DFT results

CdSnZn2O4 in Pm was studied in r2SCAN+rVV10, where its calculated largest energy gap near the Fermi level equals 0.842 eV and its calculated energy gap between occupied and unoccupied states equals 0.842 eV.
Within DFT (LDA), a (110)-oriented surface of tetragonal W$_3$MoCr$_2$ in P4/mmm (4.3 Å thin film) is found to have a WF of 4.85 eV.
Within DFT-PBEsol, monoclinic Ni$_3$AgSn$_2$Sb in Cm is found to have a V/N of 16.9 Å^3/atom.
Within PET-OMat-S (machine-learned potential), orthorhombic Co$_4$Ni$_3$ in Immm is found to have a V/N of 10.8 Å^3/atom.